When RuNiGeSi (P21) is calculated with WC, the average volume per atom is 13 A^3/atom. We ran r2SCAN on SrIn2CdCl6 (R3) and found that its average volume per atom is 31 A^3/atom. When the barium lead telluride BaPb2Te3 (P-3m1) (-1% biaxial strain in the (0001) plane) is calculated with MACE-MPA-0 (machine-learned potential), the strain-induced change in total energy is 1.248 meV/atom and the average of the two in-plane principal stresses (tension taken as positive) is -0.522 GPa. When intermetallic YCo2Al2 (I4/mmm) is calculated with MACE-MPA-0 (machine-learned potential), the average volume per atom is 16 A^3/atom. We ran MACE-MPA-0 (machine-learned potential) on ordered TiTa0.5Nb0.5CuAl5 (I4/mmm) and found that its average volume per atom is 15 A^3/atom. We ran HSE06 on the zinc telluride ZnTe (P63/mmc) (started as NiAs type) and found that its computed energy band gap is 0.0 eV. When ZnTe (phase not stated) is measured, the band gap is 2.26 eV (300 K, direct; zincblende and wurtzite not distinguished). When intermetallic Ni3PtAg5 (Imm2) (spins alternating (100) planes) is calculated with BEEF-vdW (remark: doubtful: a label or description may not fit the structure that was computed), the net magnetic moment μ is 0.0 Bohr magnetons per atom. We ran LDA on Mo3VSe3Te5 (P3m1) and found that its electronic DOS in a window of about ±0.4 eV centered on the Fermi energy is 0.240 states/eV per atom, its spin polarization around the Fermi energy is -11.16 % and its maximum local spin moment is 0.711 μ_B. When C4H10Se (P1) (+1% biaxial strain in the (010) plane) is calculated with rVV10, the average volume per atom is 9 A^3/atom. When the potassium niobium oxide KNbO3 (Amm2) (at 5 GPa) is calculated with PBEsol, the computed energy band gap is 1.8 eV. When C4H4GaI3N2 (P-1) is calculated with HSE06+D3(BJ) (remark: doubtful), the electron effective mass is 5.10 m_e. When the potassium sodium bismuth arsenide K6Na6BiAs3 (Cm) is calculated with r2SCAN, the ⟨d⟩ from the As site to its 11 NNs is 3.380 Å.